Formula & Symmetry & System & Theory & Remark & Result & expt. \\
\hline
Li2AgAl & F-43m, no. 216 & lead incorporated on the aluminum sublattice, 1 in every 8 substituted & DFT-r2SCAN & doubtful: it includes the strain energy of another functional's geometry & substitutional energy -0.2 eV & - \\
HfTiSi2C4 & P3m1 & Ga substituting for Si (site 1 of 2), 1 in 8 & PET-MAD-S 1.6+D3(BJ) (machine-learned potential) & - & substitutional energy 1.6 eV & - \\
VFe3N & P4/mmm, no. 123 & - & revPBE & doubtful & near-Fermi-level density of states (DOS, window half-width ≈ 0.4 eV) 1.018 states/eV per atom; spin polarization near E_F -18.76 %; maximum local spin moment 2.386 μB & - \\
MgSiO3(0 0 1) surface & Pnma, no. 62 & t_film = 7.2 Å & rigid-ion Morse (force field) & - & surface energy 1.9 J/m2 & - \\
wurtzite GaAs & P63mc & (11-20) surface, 12.0 Å film & DFT-PBE & - & EA 3.8 eV & GaAs (F-43m): electron affinity 4.07 eV (p-type) \\
SrPbMgMoO6 & I-4, no. 82 & - & DFT-PBEsol & - & volume per atom 12 Å³ per atom & - \\
TiSi(0 1 0) surface & Cmmm, no. 65 & t_film = 10.3 Å & r2SCAN+rVV10 & - & E_vac − E_F 3.7 eV & - \\
AlB2N2P(1 0 0) surface & Imm2, no. 44 & t_film = 7.7 Å & DFT-PBEsol & - & E_vac − E_F 4.5 eV & - \\